| compound | space group | functional | computed VBM–CBM gap [eV] |
|---|---|---|---|
| Br5 C2 F6 Se1 Ta1 | Cmc21 | DFT-LDA | 1.99 |